According to r2SCAN on r2SCAN+rVV10 geometries, a surface Hf atom (bonded to 3 O and 4 F, and to O of the adsorbate; 2.1 Å below the adsorbate-free surface's top heavy atom) beside intact adsorbed HCOOH on monoclinic HfO2 (-111) surface after fluorination (18.3 × 10¹⁴ F atoms/cm²) (at a coverage of 0.76/nm²) (remark: the surface is metastable, as it has a lower form; a bond of the surface opens) has a Hf Bader charge (ground state) of 2.74 e and a Bader charge of Hf with the core hole (hole charge included) of 2.92 e.